Calculated properties

r²SCAN+rVV10 gives tricarbonyl(trimethylenemethane)ruthenium adsorbed on a full inhibitor layer of butyltrihydroxysilane (bound by Si(nBu)(OH)3 + H* → SiC4H11O2* + H2O; 2.8 per nm²) on a-SiO2 (4.1 OH/nm²) (1.45 nm² cell) (remark: one patch of a glass that a learned potential made; the slab has a lower form) a nearest molecule-to-inhibitor H-H distance of 2.21 Å, a precursor Ru height above the top non-hydrogen atom of the undisturbed layer of 0.1 Å and a sum of the Bader net atomic charges over the adsorbed molecule of 0.00 e.
r²SCAN+rVV10 predicts that bis(cyclopentadienyl)dimethylhafnium adsorbed on a full inhibitor layer of bis(dimethylamino)dimethylsilane (bound by SiMe2(NMe2)2 → SiC4H12N* + C2H6N*; 1.3 per nm²) on clean W(110) (1.48 nm² cell) has a nearest molecule-to-inhibitor H-H distance of 2.10 Å, a precursor Hf height above the top non-hydrogen atom of the undisturbed layer of 3.2 Å and a sum of the Bader net atomic charges over the adsorbed molecule of -0.02 e.